With LAK on r2SCAN geometries, we obtain for an O atom (bonded to 2 In, 1 Ga and 1 Zn; 2.62 Å from the defect) at an O vacancy holding one H (charge -1; as H on metal; the missing O was bonded to 2 In and 1 Zn; nearest metals In at 1.9 Å, In at 2.0 Å, In at 2.6 Å, Ga at 3.2 Å and Ga at 3.3 Å) in amorphous InGaZnO4 (cooled at 270 K/ps) (remark: such values missed their lab check; a learned potential made the glass; metals trap two of the electrons, and in HSE06 such forms are almost never as stable as charge +1; includes a lasting rearrangement of the glass) a C_Q(¹⁷O) of 2.76 MHz.